A Pt_C center in zinc-blende SiC (q = +1, 1 unpaired spin, without phonon-carrier scattering) was studied in PBEsol (partly with r²SCAN force constants) + T-matrix and Boltzmann transport (remark: the same calculation in r2SCAN missed its lab check on dopants that give free carriers; the defect's scattering is probably a little low; leaves out scattering by the defect's spin or reorientation; from a small supercell, whose images affect the defect strongly; rough, as it relaxed to another structure than r2SCAN's; that move may be an artifact of one k-point; rough, as its distortion may be an artifact of one k-point), where its threshold defect concentration (lowering the lattice thermal conductivity at 300 K by 10%) equals 2.3e+18 cm⁻³ and its threshold defect concentration (lowering the lattice thermal conductivity at 300 K by 50%) equals 3.4e+19 cm⁻³. P on O's site in α-Al2O3 [R-3c] (neutral, 1 unpaired electron, averaged over directions) was studied in HSE06 (partly with r²SCAN force constants) + T-matrix and Boltzmann transport (remark: the same calculation in r2SCAN missed its lab check; leaves out scattering by the defect's spin or reorientation), where its threshold defect concentration (lowering the lattice thermal conductivity at 300 K by 10%) equals 2.9e+19 cm⁻³ and its threshold defect concentration (lowering the lattice thermal conductivity at 300 K by 50%) equals 4.7e+20 cm⁻³. Sc on In's site in zinc-blende InP [F-43m] (neutral) was studied in HSE06 (partly with r²SCAN force constants) + T-matrix and Boltzmann transport (remark: the same calculation in r2SCAN missed its lab check), where its threshold defect concentration (lowering the lattice thermal conductivity at 300 K by 10%) equals 4.9e+18 cm⁻³ and its threshold defect concentration (lowering the lattice thermal conductivity at 300 K by 50%) equals 6.4e+19 cm⁻³. A P_i center in GaAs (+1 charge state, excluding phonon scattering by free carriers) was studied in HSE06 (partly with r²SCAN force constants) + T-matrix and Boltzmann transport (remark: the same calculation in r2SCAN missed its lab check on dopants that give free carriers; the defect's scattering is probably a little low; from a small supercell, whose images affect the defect strongly), where its threshold defect concentration (lowering the lattice thermal conductivity at 300 K by 10%) equals 3.2e+18 cm⁻³ and its threshold defect concentration (lowering the lattice thermal conductivity at 300 K by 50%) equals 5.3e+19 cm⁻³. An Y_Zn center in ZnInGaO4 [R3m] (ordered host, defect charge +1, carrier scattering of phonons omitted, direction-averaged) was studied in r²SCAN + T-matrix and Boltzmann transport (remark: this method missed its lab check on dopants that give free carriers; the defect's scattering is probably a little low; the real, disordered material conducts heat much less well), where its threshold defect concentration (lowering the lattice thermal conductivity at 300 K by 10%) equals 4.2e+19 cm⁻³ and its threshold defect concentration (lowering the lattice thermal conductivity at 300 K by 50%) equals 9e+20 cm⁻³. Within HSE06 (partly with r²SCAN force constants) + T-matrix and Boltzmann transport, an As_N center in AlN (neutral charge state, isotropic average) (remark: the same calculation in r2SCAN missed its lab check) is found to have a threshold defect concentration (lowering the lattice thermal conductivity at 300 K by 10%) of 2.8e+18 cm⁻³ and a threshold defect concentration (lowering the lattice thermal conductivity at 300 K by 50%) of 5.3e+19 cm⁻³. Within r²SCAN + T-matrix and Boltzmann transport, an Al_i center in Si (+1 charge state, excluding phonon scattering by free carriers) (remark: this method missed its lab check on dopants that give free carriers) is found to have a threshold defect concentration (lowering the lattice thermal conductivity at 300 K by 10%) of 1.3e+19 cm⁻³ and a threshold defect concentration (lowering the lattice thermal conductivity at 300 K by 50%) of 2.5e+20 cm⁻³. Ga on In's site in zinc-blende InAs [F-43m] (neutral) was studied in r²SCAN + T-matrix and Boltzmann transport (remark: this method missed its lab check; the host's gap nearly or wholly closes in this functional), where its threshold defect concentration (lowering the lattice thermal conductivity at 300 K by 10%) equals 4.6e+19 cm⁻³ and its threshold defect concentration (lowering the lattice thermal conductivity at 300 K by 50%) equals 8.3e+20 cm⁻³. A Sn_B center in zinc-blende BN (+1 charge state, excluding phonon scattering by free carriers) was studied in HSE06 (partly with r²SCAN force constants) + T-matrix and Boltzmann transport (remark: the same calculation in r2SCAN missed its lab check on dopants that give free carriers; the defect's scattering is probably a little low; from a small supercell, whose images affect the defect strongly), where its threshold defect concentration (lowering the lattice thermal conductivity at 300 K by 10%) equals 2.4e+18 cm⁻³ and its threshold defect concentration (lowering the lattice thermal conductivity at 300 K by 50%) equals 4.6e+19 cm⁻³. Within r²SCAN + T-matrix and Boltzmann transport, an In_C center in C [Fd-3m] (-1 charge state, excluding phonon scattering by free carriers) (remark: this method missed its lab check on dopants that give free carriers) is found to have a threshold defect concentration (lowering the lattice thermal conductivity at 300 K by 10%) of 1.2e+18 cm⁻³ and a threshold defect concentration (lowering the lattice thermal conductivity at 300 K by 50%) of 1.8e+19 cm⁻³. Na on Ga's site in α-Ga2O3 [R-3c] (charge -2, no free-carrier scattering, averaged over directions) was studied in PBEsol (partly with r²SCAN force constants) + T-matrix and Boltzmann transport (remark: the same calculation in r2SCAN missed its lab check on dopants that give free carriers; the defect's scattering is probably a little low), where its threshold defect concentration (lowering the lattice thermal conductivity at 300 K by 10%) equals 1.5e+20 cm⁻³. Within r²SCAN + T-matrix and Boltzmann transport, a Bi_Ge center in zinc-blende GeSi (ordered model, q = +1, without phonon-carrier scattering) (remark: this method missed its lab check on dopants that give free carriers; the real, disordered material conducts heat much less well) is found to have a threshold defect concentration (lowering the lattice thermal conductivity at 300 K by 10%) of 1e+18 cm⁻³ and a threshold defect concentration (lowering the lattice thermal conductivity at 300 K by 50%) of 3.2e+19 cm⁻³. W on Ga's site in zinc-blende GaP [F-43m] (charge +1, 2 unpaired electrons, no free-carrier scattering) was studied in HSE06 (partly with r²SCAN force constants) + T-matrix and Boltzmann transport (remark: the same calculation in r2SCAN missed its lab check on dopants that give free carriers; the defect's scattering is probably a little low; leaves out scattering by the defect's spin or reorientation; from a small supercell, whose images affect the defect strongly), where its threshold defect concentration (lowering the lattice thermal conductivity at 300 K by 10%) equals 1.7e+18 cm⁻³ and its threshold defect concentration (lowering the lattice thermal conductivity at 300 K by 50%) equals 3e+19 cm⁻³. Within PBEsol (partly with r²SCAN force constants) + T-matrix and Boltzmann transport, Pt on Sn's site in rutile SnO2 [P42/mnm] (neutral, averaged over directions) (remark: the same calculation in r2SCAN missed its lab check) is found to have a threshold defect concentration (lowering the lattice thermal conductivity at 300 K by 10%) of 8.5e+19 cm⁻³. A N_O center in wurtzite BeO (q = -1, without phonon-carrier scattering, orientational average) was studied in HSE06 (partly with r²SCAN force constants) + T-matrix and Boltzmann transport (remark: the same calculation in r2SCAN missed its lab check on dopants that give free carriers; the defect's scattering is probably a little low; the change in the bonds probably reaches beyond the atoms calculated), where its threshold defect concentration (lowering the lattice thermal conductivity at 300 K by 10%) equals 6e+19 cm⁻³. A Cu_i center in ZnO (q = +1, without phonon-carrier scattering, orientational average) was studied in r²SCAN + T-matrix and Boltzmann transport (remark: this method missed its lab check on dopants that give free carriers; the defect's scattering is probably a little low), where its threshold defect concentration (lowering the lattice thermal conductivity at 300 K by 10%) equals 7.9e+18 cm⁻³ and its threshold defect concentration (lowering the lattice thermal conductivity at 300 K by 50%) equals 1.4e+20 cm⁻³. Within HSE06 (partly with r²SCAN force constants) + T-matrix and Boltzmann transport, a Sb_Al center in zinc-blende AlP (+2 charge state, excluding phonon scattering by free carriers) (remark: the same calculation in r2SCAN missed its lab check on dopants that give free carriers; the defect's scattering is probably a little low) is found to have a threshold defect concentration (lowering the lattice thermal conductivity at 300 K by 10%) of 3.3e+18 cm⁻³ and a threshold defect concentration (lowering the lattice thermal conductivity at 300 K by 50%) of 5.9e+19 cm⁻³. Within PBEsol (partly with r²SCAN force constants) + T-matrix and Boltzmann transport, a C_Mg center in MgO (Q = -2 e, N_unpaired = 2, C shifted off the lattice site (quasi-interstitial with adjacent vacancy), free-carrier scattering omitted) (remark: the same calculation in r2SCAN missed its lab check on dopants that give free carriers; the defect's scattering is probably a little low; leaves out scattering by the defect's spin or reorientation) is found to have a threshold defect concentration (lowering the lattice thermal conductivity at 300 K by 10%) of 1.2e+19 cm⁻³ and a threshold defect concentration (lowering the lattice thermal conductivity at 300 K by 50%) of 1.5e+20 cm⁻³. Within HSE06 (partly with r²SCAN force constants) + T-matrix and Boltzmann transport, a Sr_Ga center in GaN (q = -1, without phonon-carrier scattering, orientational average) (remark: the same calculation in r2SCAN missed its lab check on dopants that give free carriers; the defect's scattering is probably a little low; from a small supercell, whose images affect the defect strongly) is found to have a threshold defect concentration (lowering the lattice thermal conductivity at 300 K by 10%) of 3.5e+18 cm⁻³ and a threshold defect concentration (lowering the lattice thermal conductivity at 300 K by 50%) of 6.4e+19 cm⁻³. Interstitial Fe in bixbyite In2O3 [Ia-3] (charge +2, 4 unpaired electrons, no free-carrier scattering) was studied in PBEsol (partly with r²SCAN force constants) + T-matrix and Boltzmann transport (remark: the same calculation in r2SCAN missed its lab check on dopants that give free carriers; the defect's scattering is probably a little low; leaves out scattering by the defect's spin or reorientation; may not be converged in the phonon mesh; rough, as an atom is too loosely held to be harmonic), where its threshold defect concentration (lowering the lattice thermal conductivity at 300 K by 10%) equals 8.6e+18 cm⁻³ and its threshold defect concentration (lowering the lattice thermal conductivity at 300 K by 50%) equals 1.7e+20 cm⁻³. A P_Ga center in GaSb (zero net charge) was studied in HSE06 (partly with r²SCAN force constants) + T-matrix and Boltzmann transport (remark: the same calculation in r2SCAN missed its lab check; rough, as its electronic state depends on the k-points; the force constants are rough), where its threshold defect concentration (lowering the lattice thermal conductivity at 300 K by 10%) equals 6.6e+17 cm⁻³ and its threshold defect concentration (lowering the lattice thermal conductivity at 300 K by 50%) equals 2.1e+19 cm⁻³.